Computed values

We ran r2SCAN+rVV10 on CsK₂Ag₃Sb₂ (R3̄m) and found that its band-gap shift per unit pressure is -121 meV/GPa, its calculated volumetric deformation potential of the energy gap is 2.82 eV, its calculated hydrostatic deformation potential of the lowest direct gap (dE/d ln V) is 2.82 eV and its bulk modulus B is 23.4 GPa.
We ran r2SCAN meta-GGA on Hf₄FeBi₂ (I4/mcm) and found that its V/N is 22.6 Å³/atom.
When khoharite (Mg₃Fe₂Si₃O₁₂) is calculated with r2SCAN+U, the shortest Si–O distance is 1.64 Å, the shortest Fe–O distance is 1.99 Å and the shortest Mg–O distance is 2.24 Å.
We ran r2SCAN meta-GGA on Y8InAl2 (Immm) and found that its mean net atomic charge of Y from Bader analysis is 0.92 e, its mean net atomic charge of In from Bader analysis is -2.36 e and its mean net atomic charge of Al from Bader analysis is -2.51 e.
When C₁₉H₁₂F₆O (Pc) is calculated with r2SCAN+rVV10, the 2p-projected electron count per C site in the occupied bands is 2.7, the occupied C 2p band centre relative to the VBM is -5.09 eV, the 1s-projected electron count per H site in the occupied bands is 0.7, the occupied H 1s band centre relative to the VBM is -5.80 eV, the 2p-projected electron count per O site in the occupied bands is 4.6 and the occupied O 2p band centre relative to the VBM is -2.79 eV.
When FeNiP (I4̄m2) is calculated with r2SCAN meta-GGA, the avg. Bader vol. (Fe) is 10.6 Å³, the avg. Bader vol. (Ni) is 11.3 Å³ and the avg. Bader vol. (P) is 14.4 Å³.
When MgNi₆Sn₆ (P6/mmm) is calculated with r2SCAN meta-GGA, the CIE 1976 lightness is 76, the a* coordinate in CIELAB color space is 3, the CIELAB b* is 2 and the chroma C* is 4.
When Ga₂S₃ (Cmc2₁) is calculated with r2SCAN+rVV10, the in-plane effective electron mass m*_e,∥ is 0.53 m_e, the electron density-of-states effective mass is 1.1 m_e, the N_c at room temperature is 2.8e+19 cm^-3, the energy difference between the first and second conduction bands is 0.59 eV, the hole eff. mass is 1.0 m_e and the in-plane hole effective mass is 1.6 m_e.